r²SCAN+U predicts that B1 Mn1 Ni1 O4 [Pc, #7] has a per-atom electron population of the occupied Ni(3d) states of 8.2, a mean energy of the filled nickel 3d states measured from the valence band edge of -3.19 eV, a per-atom electron population of the occupied Mn(3d) states of 4.9, a mean energy of the filled manganese 3d states measured from the valence band edge of -4.19 eV, a per-atom electron population of the occupied B(2p) states of 1.0 and a mean energy of the filled boron 2p states measured from the valence band edge of -6.21 eV.

r²SCAN predicts that LaIrGa2 [P21/m] has a per-atom electron population of the occupied La(5d) states of 2.1, an EF-referenced center of mass of the occupied La 5d partial DOS of -2.81 eV, a per-atom electron population of the occupied La(4f) states of 0.2, an EF-referenced center of mass of the occupied La 4f partial DOS of -1.84 eV, a per-atom electron population of the occupied Ir(5d) states of 8.0 and an EF-referenced center of mass of the occupied Ir 5d partial DOS of -2.82 eV.

r²SCAN predicts that kolbeckite (ScPO4·2H2O) has a per-atom electron population of the occupied Sc(3d) states of 1.1, a mean energy of the filled scandium 3d states measured from the valence band edge of -3.11 eV, a per-atom electron population of the occupied H(1s) states of 0.3, a mean energy of the filled hydrogen 1s states measured from the valence band edge of -6.63 eV, a per-atom electron population of the occupied P(3p) states of 1.0 and a mean energy of the filled phosphorus 3p states measured from the valence band edge of -4.67 eV.

r²SCAN gives TiWB3 [Cmcm] a per-atom electron population of the occupied Ti(3d) states of 2.9, an EF-referenced center of mass of the occupied Ti 3d partial DOS of -3.45 eV, a per-atom electron population of the occupied W(5d) states of 4.9, an EF-referenced center of mass of the occupied W 5d partial DOS of -4.27 eV, a per-atom electron population of the occupied B(2p) states of 2.6 and an EF-referenced center of mass of the occupied B 2p partial DOS of -5.70 eV.